Q: What does r²SCAN give for Ta4Ti2C5 in C2/m?
A: The G-modulus is 182 GPa and the Young's modulus is 444 GPa.